{"compound": "orthorhombic Hf0.5Zr0.5O2 capacitor with W(001) electrodes and 6.0 excess oxygen atoms per nm²", "system": "F on O's site (2.4 Å into the orthorhombic Hf0.5Zr0.5O2 from the electrode's outer plane that the polarization points towards; nearest its centre are F at 0.0 Å, Zr at 2.1 Å and Zr at 2.1 Å) in a stack", "method": "PBEsol on r2SCAN geometries", "remark": "atoms' shifts narrowly missed their lab check; one small model of the interface; the stack has a lower, rebuilt form", "initial-state W 4f binding-energy shift caused by the defect (one atom 3.4 Å from the defect's centre) [eV]": -0.11, "initial-state W 4f binding-energy shift caused by the defect (one atom 3.5 Å from the defect's centre) [eV]": 0.01, "initial-state O 1s binding-energy shift caused by the defect (one atom 3.7 Å from the defect's centre) [eV]": 0.06}
{"compound": "amorphous HfO2/monolayer WS2 stack", "system": "S vacancy (charge 0; 1.5 Å into the monolayer WS2 from the interface; nearest its centre are W at 2.4 Å, W at 2.4 Å and W at 2.4 Å) in a stack", "method": "PBEsol on HSE06+D3(BJ) geometries", "remark": "atoms' shifts narrowly missed their lab check; one small model of the interface", "initial-state W 4f binding-energy shift caused by the defect (one atom 3.9 Å from the defect's centre) [eV]": 0.04, "initial-state W 4f binding-energy shift caused by the defect (mean over 2 atoms 4.0 Å from the defect's centre) [eV]": 0.04, "initial-state Hf 4f binding-energy shift caused by the defect (one atom 4.0 Å from the defect's centre) [eV]": -0.01, "initial-state O 1s binding-energy shift caused by the defect (one atom 4.1 Å from the defect's centre) [eV]": -0.01}